compound, space group, case, method, remark, result
Pd diffusion in bulk fcc Ir, -, -, DFT (r2SCAN), this method missed its lab check, energy of substitutional Pd above the most favourable Pd configuration there 0.00 eV; energy of the Pd–vacancy complex on Ir sites above the most stable Pd configuration there 1.56 eV
Mo at the Σ3 (111)[1-10] symmetric tilt grain boundary in bcc W, -, "substituting for W, 2.87 solute atoms per nm²", PBEsol + SOC + Landauer transport, the same calculation in r2SCAN missed its lab check on pure metals' clean boundaries; may not be converged, "RA_doped − RA_clean 0.030 fΩ m²; specific resistance (resistance × area) 1.47 fΩ m²; 1 − T̄ (T̄ = mean electron transmission probability) 53.8 %; area-normalised Landauer conductance, G/A 0.3657 ×10¹⁵ S/m²"
isolated Nb adatom on Pd(111) at an A step (square microfacet), -, -, RPBE, "the same calculation in r2SCAN+rVV10 missed its lab check on barriers; the adatom is metastable, as it's lower once it enters or rearranges the surface; the slab's magnetism may be an artefact", "step-down diffusion barrier via the hopping mechanism, relative to the upper-edge site 1.560 eV"
amorphous gallium-zinc oxide (1:1 Ga:Zn), -, "O atom (bonded to 2 Ga and 1 Zn; 2.20 Å from the defect) at an O vacancy holding one H (charge -1; as H on metal; the missing O was bonded to 2 Ga and 2 Zn; nearest metals Ga at 1.1 Å, Ga at 1.7 Å, Zn at 2.3 Å, Zn at 2.4 Å and Zn at 3.5 Å)", DFT (r2SCAN), such values missed their lab check; a learned potential made the glass; metals trap two of the electrons, ¹⁷O C_Q 5.70 MHz; electric field gradient asymmetry parameter 0.62
amorphous In-Ga oxide (In:Ga = 2:1), -, "O atom (neighbours Ga at 1.95 Å (which has 5 O), In at 2.11 Å (6 O), In at 2.22 Å (6 O), In at 2.26 Å (6 O); 2.74 Å from the defect) at interstitial H (charge -1; as H on metal; nearest metals In at 1.9 Å, In at 1.9 Å, Ga at 2.6 Å, In at 3.2 Å and Ga at 3.3 Å)", LAK on r2SCAN geometries, "such values missed their lab check; a learned potential made the glass; usually not the lowest form at this charge; includes a lasting rearrangement of the glass; the sign means little, as η is near 1", ¹⁷O C_Q 1.83 MHz; electric field gradient asymmetry parameter 0.99
HfB2, P6/mmm, "Pt on B's site, rich limits set by the pure elements or spontaneous vacancies, ignoring other compounds", PBEsol on r2SCAN geometries, not checked against measurements; may not be converged with the cell's size, heat of solution of bulk platinum at the Hf-rich limit 2.50 eV; heat of solution of bulk platinum at the B-rich limit 4.12 eV
amorphous Ga-Zn oxide (Ga:Zn = 5:1), -, "Ga atom (bonded to 5 O at 1.84 to 2.12 Å), defect-free, quenched sample 5", HSE06 on r2SCAN geometries, such values missed their lab check; a learned potential made the glass, ⁷¹Ga quadrupole coupling constant (C_Q) -24.5 MHz
"IrAl(001)/PbZr0.5Ti0.5O3(001)/IrAl(001) capacitor (P4mm film, Ir-terminated electrodes) under short-circuit boundary conditions", -, "16 cation planes thick, ending in (Zr,Ti)O2 below and PbO above, ordered alloy, CsCl-type IrAl strained to fit the film, abrupt single-domain model", PBEsol with a finer k-mesh on r2SCAN+rVV10 geometries, not checked against measurements; the electrode is strained by up to 5.7%; an energy is sensitive to the k-mesh, E_up − E_down per unit area -0.43 J m⁻²
SiH3 adsorbed on Si-terminated MnP-type RhSi(011) (axes b < a < c) precovered with 15.2 Si per nm², -, 1.58 nm² cell, RPBE//rev-vdW-DF2, the same calculation in rev-vdW-DF2 missed its lab check on clean surfaces; an adsorbed state may be short-lived, ΔE_ads relative to the clean surface (positive = weaker adsorption) 0.11 eV
third transition state in the aqueous cleavage of the Si-O bond of Si(OH)2F-OH by HF2⁻ with NH4⁺, -, "3 further explicit waters, etchant at 1 mol/L, its parts already together, associative path; at this point: Si-O breaks", ωB97M-V/SMD//B3LYP-D4, -, Si(central)–O(leaving) Wiberg index 0.20; IAO charge on the central Si atom 2.01 e; partial charge on the leaving oxygen from intrinsic atomic orbital analysis -0.78 e
cubic magnesium monoxide (MgO), "Fm-3m, no. 225", "Fe interstitial, in the energetically most favorable arrangement on its migration route", DFT (r2SCAN), a rival form or path lies close; the supercell may bias an open shell's anisotropy; not checked against measurements, "lowest principal value of the force dipole tensor at defect charge q = 0 (positive when it dilates the crystal) 21.8 eV; intermediate principal elastic dipole component, charge 0 (sign convention: positive = expansive) 25.1 eV; largest principal value of the elastic dipole tensor in charge state 0 (positive for lattice expansion) 39.2 eV"
amorphous 1:4:1 indium-gallium-zinc oxide, -, "Ga atom (with a share of the trapped electrons; neighbours O at 1.88, 1.89 and 1.97 Å; nearest metal Zn at 2.33 Å; 3.94 Å from the defect) at interstitial H (charge -1; as a hydroxyl; nearest metals Zn at 2.4 Å, Ga at 2.5 Å, Zn at 2.6 Å, Ga at 2.6 Å and In at 3.1 Å)", DFT (r2SCAN), "such values missed their lab check; a learned potential made the glass; metals trap two of the electrons, and in HSE06 such forms are almost never as stable as charge +1; includes a lasting rearrangement of the glass", ⁷¹Ga quadrupole coupling constant (C_Q) -29.4 MHz; electric field gradient asymmetry parameter 0.39
La2Si2O7 in non-crystalline form, -, "reaction La-O + H2S → La-SH + H-O of one molecule with one La-O bond, a single bond of length 2.41 Å selected for low TS energy, target La bound to 7 O, departing O bound to 1 Si plus 2 La at 97° and 121° from the bond", PBE0-D3(BJ) on r2SCAN+rVV10 geometries, "barely checked against measurements; a learned potential made the glass; other bonds change too; probably about 0.2 eV too low, to judge by coupled cluster on molecules; the search is unsure in glasses with a metal; the attacked bond doesn't fully break", E_TS (vs. free gas + empty glass) -0.51 eV
"H_i defect in amorphous Ga-Zn oxide, cation ratio Ga:Zn = 1:2", -, "sample #1, 156 atoms", DD-PBE0 + transition-state theory with r2SCAN prefactors, "a learned potential made the glass; the activation energy is too high, to judge by measurements", "log10 of the frequency factor D_0 for diffusion in cm²/s, charge +1, 100–400 °C -1.8"
hexagonal zirconium (Zr), "P6_3/mmc, no. 194", substitutional Cd, DFT (r2SCAN), not checked against measurements, heat of solution of Cd from bulk cadmium -0.16 eV
"top-layer ZrSSe (Se-Zr-S from the bottom) over bottom-layer GaSe, AbbA BcA stacking", -, "stacking order: bottom → top, anions: uppercase, in-plane lattices: strained to match", optB86b-vdW, not checked against measurements, "out-of-plane potential difference (top minus bottom, in vacuum) -70.3 mV; in-plane rigid-layer mode frequency 16.0 cm⁻¹; layer-breathing mode (LBM) frequency for rigid layers 31.0 cm⁻¹"
cubic tantalum(III) nitride (TaN), "Fm-3m, no. 225", "isolated [100] wire in vacuum, 0.61 nm in diameter,, 12 atoms per unit cell, composition Ta6N6, T = 300 K, transport along the wire axis", PBEsol + non-self-consistent spin-orbit coupling on rescaled r2SCAN geometries, not checked against measurements; partly reconstructed from the ideal cut, ballistic conductance G_b with E_F shifted by -0.2 eV 3.62 G₀; ballistic conductance G_b with E_F shifted by -0.1 eV 3.55 G₀; ballistic conductance G_b with E_F shifted by +0.1 eV 4.45 G₀; ballistic conductance G_b with E_F shifted by +0.2 eV 4.81 G₀
2H-WSe2, P63/mmc, "O on Se's site next to a vacancy of W, 2H polytype, at the measured lattice, charge -3, Cs symmetry", DFT (r2SCAN), -, mean O–W distance (defect O to 2 W neighbours) 1.950 angstrom; net μ_spin 1 μ_B
Zn-for-Cu substitution at the (211) twin boundary in θ-CuAl2, -, A = 0.74 nm² per solute, DFT (PBEsol), not checked against measurements, "free-surface minus interface segregation energy per solute atom (Rice-Wang, negative = embrittling), with the most stable site on either fracture surface -0.29 eV"
clean NiAl(110) surface, -, "surface Al atom (bonded to 6 Ni and 2 Al, and to Cl of the adsorbate; 0.1 Å above the adsorbate-free surface's top heavy atom) beside intact adsorbed WOCl4, at a coverage of 1.08/nm²", RPBE ΔSCF on r2SCAN+rVV10 geometries, "its lab check passed, but had no case like this; partly dissociated, with a bond stretched by over 18%; its calibration, in a metal, may not carry over", "Al 2p3/2 core-level binding energy (CLBE, Fermi-level reference, aligned to one measured peak) 72.84 eV"
pristine (-111) facet of monoclinic-phase ZrO2, -, "ordered monolayer of the sulfonic acid C4H10O3S (R-SO3H → RSO3* + H*, R = butyl, H* on a surface anion), packing density 2.25 molecules/nm², 1 per supercell", optB88-vdW on rev-vdW-DF2 geometries, not checked against measurements, energy of reaction per attached molecule starting from the unfunctionalised substrate and the gas (negative if downhill) -3.50 eV
rhombohedral lead zirconate titanate 50/50 (Pb2ZrTiO6), "R3m, no. 160", substitutional Ir impurity at the Ti site, r2SCAN with HSE06 band edges, "spin-orbit coupling matters here, and is left out; less sure for a partly filled d or f shell; the host's gap is unsure", (−1/−5) level relative to the valence band maximum 3.14 eV; (−1/−5) level's depth below the conduction band minimum 0.74 eV
Mo(N(CH3)2)4(g) + HI(g) → Mo(N(CH3)2)3I(g) + HN(CH3)2(g), -, -, ωB97M-V//ωB97X-D3(BJ), this method missed its lab check on transition metals' reaction enthalpies, enthalpy of reaction at 298 K -70.7 kJ/mol; Gibbs free energy of reaction at 100 °C and 1 bar -86.2 kJ/mol; Gibbs free energy of reaction at 200 °C and 1 bar -90.1 kJ/mol; Gibbs free energy of reaction at 300 °C and 1 bar -93.9 kJ/mol; Gibbs free energy of reaction at 400 °C and 1 bar -97.5 kJ/mol
subsurface F interstitial in TiSi(210) (Si/Ti termination), -, "axes b < c < a, the most weakly bound atom of an adsorbed layer of 5.1 F atoms/nm² (5 per cell), with the others left on the surface, most stable site 2.15 to 4.3 Å deep", rev-vdW-DF2, this method missed its lab check on pure metals, energy relative to adsorbed F 2.35 eV